DFT results

| formula | space group | case | method | remark | density of states within about 0.4 eV of the Fermi energy [states/eV per atom] |
|---|---|---|---|---|---|
| HfAs | R3m | Ta(Hf) center (site 2 of 2), 1/14 substitution | rev-vdW-DF2 | - | 0.377 |
| SrMg8Zn4 | C2/m | - | mBEEF | doubtful | 0.372 |
| SrCaSi4 | I-4m2 | - | r2SCAN | - | 0.269 |
| dicalcium cuprate (Ca2CuO3) | Immm | H(O) center (next to 1 Cu), 6.67% H substitution | r2SCAN | - | 0.172 |
| MgV4AlC2 | P-6m2 | Tl(Al) center, 1/4 substitution | HSE06 | - | 0.421 |
| TiSnS2Se2 | Cm | neutral V(Sn) center (next to 4 S and 2 Se), 36 atoms per supercell | HSE06 | - | 0.061 |
| Cu2Ge | P4/nmm | - | LDA | - | 0.331 |
| niobium monosulfide (NbS) | P-3m1 | Hf(Nb) center, 1/18 substitution | r2SCAN | - | 0.589 |
| Rh5Pt7 | C2/m | Ir(Pt) center (next to 6 Pt and 6 Rh), 1/21 substitution | HSEsol | - | 1.083 |
| CaPt3Si | I4mm | neutral O(i) center, 25 atoms per supercell | AM05 | - | 0.270 |
| ordered ScHf0.5Zr2Ti0.5 | P4/mmm | - | WC | - | 1.526 |
| TaAl2 | Pnma | neutral V(Al) center (site 1 of 2), 24 atoms per supercell | r2SCAN | - | 0.342 |
| Au5In2 | C2/c | - | mBEEF | - | 0.272 |
| Hf3Cu2Zn3 | P-62m | neutral Cu(Zn) center, 24 atoms per supercell | PBEsol | - | 0.777 |
| LaTa2Ir2 | I4/mmm | - | r2SCAN | - | 0.581 |
| LuB2C2 | P4/mbm | N(C) center, 12.5% N substitution | SCAN | - | 0.170 |
| SrCaGaSi | Amm2 | Ta(Ca) center, 1/7 substitution | r2SCAN+SOC | - | 0.426 |
| Ge5Si9C2 | Pmm2 | - | vdW-DF-cx | - | 0.048 |
| MoPt2Cu | Cmmm | - | r2SCAN+SOC | - | 0.549 |
| Hf4C2AsS | P-6m2 | Bi(As) center, 1/4 substitution | HSE06 | - | 0.246 |
| In2Ga13Al9N15P9 | P31m | far configuration | HSE06 | - | 0.041 |
| TiIrP | Pnma | neutral Ti(Ir) center, 24 atoms per supercell | PBEsol+U | - | 0.486 |
| Pd2B | Pnnm | Cu(Pd) center, 1/16 substitution | PBEsol | - | 0.262 |
| Pt3B | P6322 | Al substituting for B, 1 in 6 | PBEsol | - | 0.507 |